DFT results

At the r²SCAN level, a (100)-oriented CrB-type ScGa surface (t_film = 15.8 Å) shows a density of states within about 0.2 eV of the Fermi energy of 0.849 states/eV per atom.
At the r²SCAN level, a (112̄0)-oriented PdNi₇ surface in R3̄m (t_film = 6.3 Å) shows a density of states within about 0.2 eV of the Fermi energy of 1.248 states/eV per atom, a spin polarization P close to the Fermi level of -74.05 % and a max. atomic spin moment ms of 0.940 μ_B.